Simulation summary

crystal & space group & case & method & remark & E(+/0) - E$_{VBM}$ [eV] \\
\hline
ordered Hf$_{0.5}$Zr$_{0.5}$O$_{2}$ & Pc & (Al$_{Hf}$–Ti$_{Hf}$) defect complex, an ordered alloy & r²SCAN & Al_Hf–Ti_Hf(+1) can rearrange into a lower defect; Al_Hf–Ti_Hf can rearrange into a lower defect; the host may rearrange around Al_Hf–Ti_Hf(+1) & 0.01 \\